Computed values

compound; symmetry; system; functional; electronic DOS in a window of about ±0.2 eV centered on the Fermi energy [states/eV per atom]
YP; Fm-3m, No. 225; on the lattice of LaP; PBEsol+SOC; 0.090